First-principles data

[DFT (r2SCAN)] Mg3Zn3Al4N8 (C2), +1.5% uniaxial strain along [010]: conduction-band effective mass = 0.24 m_e
[DFT (r2SCAN)] brizziite (NaSbO3), (0001) in-plane biaxial strain of +1%: conduction-band effective mass = 0.40 m_e
[DFT-PBEsol] AgAlO2 (P63/mmc), +1.5% biaxial strain in the (0001) plane, other dimensions held: conduction-band effective mass = 0.49 m_e
[DFT (LDA)] RbCuTiN2 (P-4m2): conduction-band effective mass = 0.43 m_e